Calculated properties

interstitial O near the interface of amorphous HfO2 on amorphous SiO2, 3.4 Å into the amorphous HfO2 from interface 2, bonded to 2 O at charge +2, bonded to 4 Hf at charge -2
functional: TASK
remark: one site in one model; a metastable level in HSE06; the same calculation in HSE06 missed its lab check
0/-1 CTL referenced to the VBM of amorphous HfO2: 1.85 eV